Computed values

sapphire (aluminum(III) oxide), Na at the Al position, charge +1, spin 3/2, about C3 symmetry, nucleus: Al with 6 O at 1.78 to 2.03 Å, 1.96 Å from the atom with the most spin, mean of 3 alike / hybrid DFT (HSE06) (remark: the ground state is unsure; the isotropic part lacks core polarization) / smallest-magnitude principal component of A(²⁷Al) -4.69 MHz / intermediate-magnitude principal value of the ²⁷Al hyperfine tensor -5.47 MHz / largest-magnitude principal component of A(²⁷Al) -5.79 MHz
wurtzite AlN in P63mc, Hf on Al's site next to Zr on Al's site, charge 0, spin 1, about Cs symmetry, nucleus: Al with 4 N at 1.82 to 1.90 Å, 3.22 Å from the atom with the most spin, mean of 2 alike / hybrid DFT (HSE06) (remark: the ground state is unsure; the isotropic part lacks core polarization) / smallest-magnitude principal component of A(²⁷Al) 13.4 MHz / intermediate-magnitude principal value of the ²⁷Al hyperfine tensor 14.4 MHz / largest-magnitude principal component of A(²⁷Al) 16.9 MHz